free-standing (100) slab of antipolar orthorhombic (Pbca) HfO2 with 3 cation layers, indexed with a = 10.0 Å, b = 5.2 Å, c = 5.0 Å, no adsorbates | r2SCAN+rVV10 (remark: not checked against measurements; it may have no barrier to the lower form; only metastable) | mean bond distance from O to its 2 nearest-neighbor cations at the surface where the vacuum level is lower: 1.98 Å | mean net Bader charge of O with 2 nearest-neighbor cations at the face with the lower E_vac: -1.23 e | mean bond distance from O to its 4 nearest-neighbor cations at the surface where the vacuum level is lower: 2.22 Å | mean net Bader charge of O with 4 nearest-neighbor cations at the face with the lower E_vac: -1.36 e